{"compound": "Ba7BiB6O18", "space_group": "R-3", "method": "hybrid DFT (HSE06)", "calculated electronic band gap [eV]": 1.0}